{"formula": "gas-phase protolysis MoH2Cp2 + HBr → MoHCp2Br + H2", "xc": "transition-state theory with Eckart tunneling on ωB97M-V//ωB97X-D3(BJ)", "remark": "this method missed its lab check on rates", "log10 of the rate constant in cm³ molecule⁻¹ s⁻¹ (100 °C, high-pressure limit)": -24.8, "log10 of the rate constant in cm³ molecule⁻¹ s⁻¹ (200 °C, high-pressure limit)": -22.3, "log10 of the rate constant in cm³ molecule⁻¹ s⁻¹ (300 °C, high-pressure limit)": -20.6, "log10 of the rate constant in cm³ molecule⁻¹ s⁻¹ (400 °C, high-pressure limit)": -19.4}